We ran DFT (r2SCAN) on HfKTe₂ (No. 166) and found that its enthalpy of formation is -1.1 eV/atom. When VSi(BO3)2 (R-3) is calculated with r²SCAN+U, the D_calc is 3.86 g/cm^3 and the E_compound − E_competing phases is 50 meV per atom. We ran hybrid DFT (HSE06) on Bi₃SmO₆ (No. 146) (remark: 4f levels left out) and found that its calculated E_g is 3.3 eV. When V₄Hf₃O₁₆ (No. 5) (spin-restricted) is calculated with r²SCAN+U, the enthalpy of formation is -2.9 eV/atom. We ran hybrid DFT (HSE06) on MgIn2SiP4 (I-42m) and found that its calculated min. direct gap is 2.44 eV and its calculated E_g^SOC is 2.36 eV. We ran PBE0 on ScLaO₃ (No. 161) and found that its net magnetization is 0.0 μB/atom. When SnGeTe2 (Pm) is calculated with r²SCAN+rVV10, the a-axis lattice thermal conductivity at 300 K (r2SCAN, phonon BTE) is 2.19 W/(m K), the κ_L along b at 300 K (r2SCAN, phonon BTE) is 2.93 W/(m K), the c-axis lattice thermal conductivity at 300 K from the Boltzmann transport equation with r2SCAN is 2.19 W/(m K), the phonon mean free path at which the normalized cumulative κ_L reaches 0.5 (BTE with r2SCAN, T = 300 K) is 8.8 nm, the κ_L (avg., isotopically pure, 300 K, r2SCAN-BTE) is 2.47 W/(m K) and the 4-phonon to total scattering rate ratio for heat-carrying modes (phonon BTE, r2SCAN, 300 K) is 13.1 %. We ran DFT-PBEsol on Ni2InP (Pmmn) and found that its resistivity ρ at 300 K is 23 micro-ohm cm. We ran hybrid DFT (HSE06) on AlBe₃N₃ (No. 162) and found that its calculated min. direct gap is 5.57 eV and its D_calc is 3.16 g/cm^3. When orthorhombic TiCdO₃ (No. 62) is calculated with G0W0 from r²SCAN, the calculated direct–fundamental quasiparticle gap difference (G₀W₀, electron–hole interaction neglected) is 0.00 eV. We ran r²SCAN+U on Cr₂NiO₇ (No. 14) and found that its V/N is 15 Å³ per atom. We ran r²SCAN+U on VMg₄O₅ (No. 87) and found that its K_0 is 171 GPa. We ran r²SCAN+rVV10 with the gap of HSE06, with independent particles on Mg₄Te₃I₂ (No. 119) and found that its imaginary part of the film's refractive index at 193 nm is 1.81 and its n_film(193 nm) is 2.15. We ran DFT (r2SCAN) on TcRh (Pmma) and found that its K_0 is 317 GPa. When AlAgNa₄Te₄ (No. 61) is calculated with r²SCAN+rVV10, the V/N is 32 Å³ per atom. When GaAlB₂O₆ (No. 148) (temperature: 300) is calculated with Boltzmann equation in r²SCAN, the average lattice thermal conductivity at 300 K from the Boltzmann transport equation with r2SCAN is 20.79 W/(m K), the minimum over directions of the r2SCAN lattice thermal conductivity (LTC) at 300 K is 19.6 W/(m K), the ratio of maximum to minimum directional lattice thermal conductivity at 300 K from the Boltzmann transport equation with the r2SCAN functional is 1.09, the mean relative spectral width of the phonon modes at 300 K from Boltzmann transport theory at the r²SCAN level is 0.82 % and the fraction of the phonon thermal conductivity carried by interband tunneling at 300 K (r2SCAN BTE) is 1.65 %. We ran linear response in r²SCAN on Zr₃ON (No. 148) and found that its electron-phonon coupling parameter λ_el-ph is 0.64. We ran hybrid DFT (HSE06) on In₂GeSe (No. 122) and found that its calculated E_g is 0.4 eV. We ran r²SCAN+rVV10 on Be₃MgSe₄ (No. 31) and found that its V/N is 19 Å³ per atom. When NbTi₂Zr₃O (No. 227) is calculated with DFT (r2SCAN), the calculated E_g is 0.0 eV. We ran hybrid DFT (HSE06) on Al4GeSiAs4 (R3m) and found that its enthalpy of formation is -0.5 eV/atom. We ran DFT-PBEsol on Al₄Cr (No. 229) and found that its enthalpy of formation is 0.0 eV/atom. In the lab, Al4Cr (ε) shows a formation enthalpy of -85.9 kJ/mol. We ran Boltzmann equation in r²SCAN+U on Ni₃Zn₂O₈ (No. 12) and found that its r2SCAN+U coherence fraction κ_C/(κ_P + κ_C) at 300 K is 2 %, its lattice thermal conductivity anisotropy κ_max/κ_min at 300 K (r2SCAN+U, BTE) is 1.75, its κ_lat along the lowest-conductivity axis (T = 300 K, BTE, r²SCAN+U) is 12.72 W/(m K), its mode-averaged phonon linewidth normalized by frequency at 300 K in r2SCAN with a Hubbard U correction is 1.1 % and its directionally averaged κ_L at 300 K (BTE, r2SCAN+U) is 17.47 W/(m K). We ran r²SCAN+rVV10 on the (310) surface of Cs2TiTe3 (Cmcm) (remark: perhaps lowered by a distortion) and found that its surface energy is 0.3 J/m^2.